BEEF-vdW predicts that the (11-20) surface of Hf4C2AsS [P-6m2] (8.4 Å film) has a vacuum work function of 3.91 eV.

r²SCAN+D3(BJ) predicts that a 2D slab of monoclinic TaSn3S2Se6 [P2/m, #10] (1 layer) (remark: doubtful) has a vacuum work function of 5.43 eV.

r²SCAN predicts that rhombohedral SrAgIn2(11-20) surface [R-3m, #166] (7.0 Å film) has a vacuum work function of 3.65 eV.

GGA-PBEsol predicts that the (110) surface of Ca4Ga2N [I41/amd] (8.4 Å film) has a vacuum work function of 2.66 eV.

GGA-PBEsol gives orthorhombic In4AlP2Sb3(010) surface [Imm2, #44] (6.6 Å film) (remark: doubtful) a vacuum work function of 4.57 eV.

r²SCAN gives the (10-10) surface of Mg3Y3Rh2Zn [P-62m] (19.2 Å film) a vacuum work function of 3.09 eV.

HSE predicts that tetragonal SrAg2GaS4(100) surface [I-42m, #121] (6.7 Å film) has a vacuum work function of 6.56 eV.

optB88-vdW predicts that a (101) film of HfPt2 (about 13 Å thick ({301} on the underlying tetragonal axes)) has a vacuum work function of 5.13 eV.

GGA-PBEsol gives tetragonal IrRhNi2Al4(110) surface [P4/mmm, #123] (6.2 Å film) a vacuum work function of 4.85 eV.

rev-vdW-DF2 gives the (11-20) surface of WMo2AlN4 [P3m1] (4.4 Å film) a vacuum work function of 4.09 eV.

r²SCAN gives hexagonal Hf4AuGeN2(11-20) surface [P-6m2, #187] (6.4 Å film) a vacuum work function of 3.60 eV.

GGA-PBEsol predicts that a (0001) film of V3Ru2Fe2 (about 12 Å thick (on the ordered crystal's own axes), with Cu for the outermost Fe) has a vacuum work function of 4.40 eV.

optPBE-vdW predicts that monoclinic LaIn3Bi2(001) surface [C2/c, #15] (18.4 Å film) has a vacuum work function of 4.08 eV.

SG4 predicts that orthorhombic In2BiTe(001) surface [Cmcm, #63] (12.4 Å film) has a vacuum work function of 3.99 eV.

HSE predicts that rhombohedral Hf3ZrCN2(11-20) surface [R3m, #160] (6.4 Å film) has a vacuum work function of 3.29 eV.

r²SCAN predicts that tetragonal HfPd4Zn5(110) surface [P4/mmm, #123] (6.5 Å film) has a vacuum work function of 4.49 eV.

HSE gives the (311) surface of L12 Fe3Pt [Pm-3m] (5.5 Å film) a vacuum work function of 4.17 eV.

r²SCAN+SOC gives the (11-20) surface of SrTiSn3 [P63/mmc] (3.5 Å film) a vacuum work function of 4.33 eV.

HSE gives a (100) film of SrAg5In (about 7 Å thick, with Au for the outermost Ag) a vacuum work function of 4.19 eV.

r²SCAN predicts that cubic NbW3(110) surface [Fm-3m, #225] (4.5 Å film) has a vacuum work function of 4.46 eV.

TASK predicts that cubic LiScAuAl(110) surface [F-43m, #216] (9.0 Å film) has a vacuum work function of 2.63 eV.

HSE gives the (100) surface of NbPd4 [I4/m] (15.6 Å film) a vacuum work function of 4.25 eV.

HSEsol predicts that tetragonal Sc5In4Ga(101) surface [P4/mmm, #123] (9.4 Å film) has a vacuum work function of 3.64 eV.

GGA-PBEsol gives tetragonal CrRu5Si4(101) surface [P4/mmm, #123] (8.5 Å film) (remark: not the ground state) a vacuum work function of 4.58 eV.